According to rev-vdW-DF2 on r2SCAN+rVV10 geometries, the reaction B-C + H2O → B-OH + H-C of one molecule with one B-C bond in amorphous SiBCN with 8% H (modelled as Si28B24N54C8H10) (at one 1.55 Å bond picked as typical, with the attacked B bonded to 2 N and 1 C, and the leaving C to 2 B and 2 Si at angles of 99°, 111° and 118° to the bond) (remark: barely checked against measurements; the glass is a bond-switching model; this glass's gap and easiest reactions may be those of defects; probably about 0.2 eV too low, to judge by coupled cluster on molecules) has an E(TS) − E(free molecule) − E(empty glass) of 1.41 eV and a barrier height from the molecule's lowest-energy configuration adjacent to the bond of 1.97 eV. According to r2SCAN on r2SCAN+rVV10 geometries, one NH3 molecule in amorphous carbon-doped silicon oxide (SiCOH) with a methyl/Si molar ratio of one third (represented by Si30C10O55H30) (at one cell's lowest site, centred 2.63 Å from the nearest atom of the undisturbed glass, closest contact H to O 2.51 Å) (remark: not checked against measurements; the glass is a bond-switching model) has a ΔE_sol (free gas → dissolved state, negative if exothermic) of -0.26 eV.